Simulation summary

Q: What does PBEsol give for carbon on oxygen's site in a stack of monoclinic HfO2(010) sandwiched between TiN(001) electrodes with 7.5 more oxygen atoms per nm² (1.0 Å from the electrode's outer plane at interface 1, at a site bonded to 1 Hf + 1 Ti, 9.4×10¹³ per cm²) (remark: one site in one model; the defect moves or rebonds away from this site; only its sign was checked against measurements)?
A: The electron injection barrier shift (positive = EWF increase) is -0.13 eV.

Q: What does r2SCAN give for an N vacancy in a stack of monoclinic ZrO2(010) between TiN(001) electrodes with 5.5 more O per nm² (4.3 Å inside the electrode from interface 1, at a site bonded to 6 Ti, 9.2×10¹³ per cm²) (remark: one site in one model; only its sign was checked against measurements)?
A: The electron injection barrier shift (positive = EWF increase) is 0.02 eV.

Q: What does HSE06 give for interstitial H in a stack of orthorhombic Hf0.5Zr0.5O2 between TiN(111) electrodes with 5.6 more O per nm² (2.2 Å from the electrode's outer plane at interface 2, 6.3×10¹³ per cm²) (remark: one site in one model; run without spin; only its sign was checked against measurements)?
A: The electron injection barrier shift (positive = EWF increase) is 0.11 eV.

Q: What does r2SCAN give for Al on Ta's site in a stack of amorphous HfO2 between TaN(001) electrodes (in the electrode's outer plane at interface 1, at a site bonded to 5 N + 1 O, 8.0×10¹³ per cm²) (remark: one site in one model; only its sign was checked against measurements)?
A: The electron injection barrier shift (positive = EWF increase) is -0.04 eV.

Task: estimate the LAK result for interstitial H in a stack of orthorhombic Hf0.5Zr0.5O2 between W(001) electrodes (1.4 Å from the electrode's outer plane at interface 1, 7.5×10¹³ per cm²) (remark: one site in one model; only its sign was checked against measurements).
Answer: electron injection barrier shift (positive = EWF increase) -0.01 eV

Q: What does PBEsol give for a C vacancy in a stack of monoclinic HfO2(001) between Ti3AlC(001) electrodes (2.0 Å inside the electrode from interface 1, at a site bonded to 6 Ti, 7.5×10¹³ per cm²) (remark: one site in one model; the oxide holds a little charge at the Fermi level; only its sign was checked against measurements)?
A: The electron injection barrier shift (positive = EWF increase) is 0.01 eV.

Q: What does LAK give for oxygen vacancy in a metal-insulator-metal structure with amorphous HfO2 and Ru(0001) electrodes (3.3 Å from the electrode's outer plane at interface 1, in the amorphous HfO2, at a site bonded to 3 Hf, 10.5×10¹³ per cm²) (remark: one site in one model; only its sign was checked against measurements)?
A: The electron injection barrier shift (positive = EWF increase) is -0.40 eV.

Task: estimate the PBEsol result for interstitial O in a stack of monoclinic HfO2(010) between W(110) electrodes with 5.6 more O per nm² (3.5 Å inside the electrode from interface 1, 9.4×10¹³ per cm²) (remark: one site in one model; includes a wider rearrangement of the stack; only its sign was checked against measurements).
Answer: electron injection barrier shift (positive = EWF increase) 0.00 eV

Q: What does LAK give for an amorphous SiO2 MIM capacitor with (110)-oriented Mo electrodes, 1.8 added O atoms per nm² and one Mo replaced by Si (in the electrode's outer plane at interface 1, at a site bonded to 6 Mo + 2 O, 8.9×10¹³ per cm²) (remark: one site in one model; includes another atom's leaving its site; includes a wider rearrangement of the stack; only its sign was checked against measurements)?
A: The electron injection barrier shift (positive = EWF increase) is 0.00 eV.

Q: What does LAK give for substitutional La at the Al site in amorphous Al2O3 between two Ru(0001) electrodes (2.8 Å from the electrode's outer plane at interface 1, at a site bonded to 3 O + 2 Ru, 10.5×10¹³ per cm²) (remark: one site in one model; the defect moves or rebonds away from this site; includes another atom's leaving its site; another form of the defect shifts it differently; only its sign was checked against measurements)?
A: The electron injection barrier shift (positive = EWF increase) is -0.02 eV.

Q: What does PBEsol give for O interstitial in a metal–insulator–metal stack of amorphous SiO2 with Pt(111) electrodes (3.9 Å inside the electrode from interface 1, 9.9×10¹³ per cm²) (remark: one site in one model; includes a wider rearrangement of the stack; only its sign was checked against measurements)?
A: The electron injection barrier shift (positive = EWF increase) is -0.01 eV.

Q: What does PBEsol give for a V_O in an a-SiO2 stack with Ru(0001) electrodes on both sides and 1.1 excess O/nm² (1.8 Å from the electrode's outer plane at interface 2, at a site bonded to 2 Ru + 1 Si, 10.5×10¹³ per cm²) (remark: one site in one model; only its sign was checked against measurements)?
A: The electron injection barrier shift (positive = EWF increase) is 0.31 eV.